DFT results

## Cl at the Σ13 (31-40)[0001] symmetric tilt grain boundary in hcp Ru, one solute atom per 0.83 nm²
DFT-PBEsol results
remark: the same calculation in r2SCAN missed its lab check
solute segregation energy to the lowest-energy site from a substitutional site in bulk Ru (negative if bound): -1.86 eV